DFT results

formula & symmetry & theory & result \\
\hline
Ag3TiS4 & P-43m, no. 215 & r²SCAN+rVV10 & elastic constant (C11) 55.0 GPa; elastic constant (C12) 14.8 GPa; elastic constant (C44) 3.9 GPa \\
BaPdIn & C2/m, no. 12 & r2SCAN & elastic constant (C46) 4.8 GPa \\